Calculated properties

A C atom (in a molecule with no bond to the surface; bonded to 3 H and Si; one of 3 alike) of intact adsorbed SiMe3(NH2) on α-cristobalite SiO2(101) surface with 4.9 single silanol groups per nm² (0.61 nm⁻² coverage) was studied in HSE06 ΔSCF on r2SCAN+rVV10 geometries (remark: its lab check passed, but had no case like this), where its core-level C 1s binding energy (from the vacuum level of the adsorbate-free surface, calibrated to one measured line) equals 289.76 eV.
Ba on Hf's site next to a vacancy of O in monoclinic HfO2 in P21/c (on the O site with 3 Hf neighbours at a mean 2.08 Å, net spin 1 μB at charge +1 and 0 μB at charge 0) was studied in DFT-HSE06 (remark: one charge is never the lowest (negative U); from an extrapolated curve; such barriers missed their lab check, and real ones can be far lower), where its classical capture barrier from the configuration-coordinate curves (electron capture at charge +1) equals 1.88 eV.
Within DFT-HSE06, low-density a-InGaZnO4 (4.75 g/cm³) with interstitial O (site average) (remark: a learned potential made the glass; not checked against measurements; it may sooner change its charge at most sites; a lower hop is often missed) is found to have a lowest single-hop barrier (charge 0, the O-O bond passes to another pair of O) of 1.56 eV.
An ordered monolayer of the thiol C12H10S (R-SH → RS* + H*, R = biphenyl-4-yl, H* on a surface anion) on bare (10-10) surface of AlN (4.32 molecules/nm², 2 per cell) was studied in rev-vdW-DF2, where its mean number of bonds to the surface equals 1.5 per molecule and its mean bond length from the molecule's S to the surface's Al equals 2.41 Å.